orthorhombic antipolar HfO<sub>2</sub> (space group No. 61, Pbca) containing scandium on 9.38% and vanadium on 9.38% of its cation sites, stress-free, one quasi-random Hf26Sc3V3O64 cell by HSE06 on r2SCAN+rVV10 geometries (remark: not checked against measurements) -> highest filled level relative to the polar Pca21 phase's (aligned at the anions) -0.09 eV, lowest empty level relative to the polar Pca21 phase's (aligned at the anions) 0.03 eV
non-polar orthorhombic (Pbcn) Hf0.5Zr0.5O2 with Al on 6.25% of the cation sites and H on 3.12% of the anion sites, stress-free, one quasi-random Hf15Zr15Al2O62H2 cell by HSE06 on r2SCAN+rVV10 geometries (remark: not checked against measurements) -> highest filled level relative to the polar Pca21 phase's (aligned at the anions) -0.18 eV, lowest empty level relative to the polar Pca21 phase's (aligned at the anions) 0.14 eV
P21/c monoclinic phase of Hf<sub>0.5</sub>Zr<sub>0.5</sub>O<sub>2</sub> with Ba dopants on 6.25% of cation sites and Ta co-dopants on 12.5%, stress-free, one quasi-random Hf13Zr13Ta4Ba2O64 cell by HSE06 on r2SCAN+rVV10 geometries (remark: not checked against measurements; the monoclinic phase is strongly distorted) -> highest filled level relative to the polar Pca21 phase's (aligned at the anions) -0.21 eV, lowest empty level relative to the polar Pca21 phase's (aligned at the anions) 0.14 eV
orthorhombic antipolar HfO<sub>2</sub> (space group No. 61, Pbca) containing aluminum on 3.12% and vanadium on 3.12% of its cation sites, stress-free, one quasi-random Hf30AlVO64 cell by HSE06 on r2SCAN+rVV10 geometries (remark: not checked against measurements) -> highest filled level relative to the polar Pca21 phase's (aligned at the anions) -0.12 eV, lowest empty level relative to the polar Pca21 phase's (aligned at the anions) -0.05 eV
monoclinic (P21/c) HfO2 with Ag on 6.25% of the cation sites and compensating vacancies on 4.69% of the O sites, stress-free, one quasi-random Hf30Ag2O61 cell by HSE06 on r2SCAN+rVV10 geometries (remark: not checked against measurements) -> highest filled level relative to the polar Pca21 phase's (aligned at the anions) 0.11 eV, lowest empty level relative to the polar Pca21 phase's (aligned at the anions) 0.01 eV
Tm:HfO<sub>2</sub> in the antipolar Pbca phase, 6.25 cation% Tm, with compensating V_O on 1.56% of O sites, stress-free, one quasi-random Hf30Tm2O63 cell by HSE06 on r2SCAN+rVV10 geometries (remark: not checked against measurements; 4f levels left out) -> highest filled level relative to the polar Pca21 phase's (aligned at the anions) -0.13 eV, lowest empty level relative to the polar Pca21 phase's (aligned at the anions) 0.37 eV
aluminum- and hydrogen-doped HfO<sub>2</sub> in the nonpolar Pbcn o-phase (6.25% of cation sites and 3.12% of anion sites, respectively), stress-free, one quasi-random Hf30Al2O62H2 cell by HSE06 on r2SCAN+rVV10 geometries (remark: not checked against measurements) -> highest filled level relative to the polar Pca21 phase's (aligned at the anions) -0.15 eV, lowest empty level relative to the polar Pca21 phase's (aligned at the anions) 0.24 eV
P42/nmc-phase Hf<sub>0.5</sub>Zr<sub>0.5</sub>O<sub>2</sub> whose cation sites are 18.8% Tm and whose O sites are 4.69% vacant, the vacancies compensating the dopant, stress-free, one quasi-random Hf13Zr13Tm6O61 cell by HSE06 on r2SCAN+rVV10 geometries (remark: not checked against measurements; the polar phase is strongly distorted; nearer to cubic than to tetragonal; 4f levels left out) -> highest filled level relative to the polar Pca21 phase's (aligned at the anions) 0.02 eV, lowest empty level relative to the polar Pca21 phase's (aligned at the anions) 0.68 eV
antipolar orthorhombic (Pbca) Hf0.25Zr0.75O2 with Y on 12.5% of the cation sites and compensating vacancies on 3.12% of the O sites, stress-free, one quasi-random Zr21Hf7Y4O62 cell by HSE06 on r2SCAN+rVV10 geometries (remark: not checked against measurements; a more distorted form of the stress-free polar phase is lower) -> highest filled level relative to the polar Pca21 phase's (aligned at the anions) -0.11 eV, lowest empty level relative to the polar Pca21 phase's (aligned at the anions) 0.00 eV
N,H-codoped tetragonal ZrO<sub>2</sub> (P42/nmc) with anion-site fractions of 3.12% N and 3.12% H, stress-free, Zr32O60N2H2 cell by HSE06 on r2SCAN+rVV10 geometries (remark: not checked against measurements) -> highest filled level relative to the polar Pca21 phase's (aligned at the anions) 0.07 eV, lowest empty level relative to the polar Pca21 phase's (aligned at the anions) 0.00 eV
tetragonal P42/nmc Hf<sub>0.5</sub>Zr<sub>0.5</sub>O<sub>2</sub> co-doped with Y on 3.12% of cation sites and F on 1.56% of anion sites, stress-free, one quasi-random Zr16Hf15YO63F cell by HSE06 on r2SCAN+rVV10 geometries (remark: not checked against measurements) -> highest filled level relative to the polar Pca21 phase's (aligned at the anions) -0.15 eV, lowest empty level relative to the polar Pca21 phase's (aligned at the anions) 0.06 eV
monoclinic (P21/c) ZrO2 with Tm on 18.8% of the cation sites and compensating vacancies on 4.69% of the O sites, stress-free, one quasi-random Zr26Tm6O61 cell by HSE06 on r2SCAN+rVV10 geometries (remark: not checked against measurements; the polar phase is strongly distorted; the monoclinic phase is strongly distorted; 4f levels left out) -> highest filled level relative to the polar Pca21 phase's (aligned at the anions) -0.09 eV, lowest empty level relative to the polar Pca21 phase's (aligned at the anions) 0.06 eV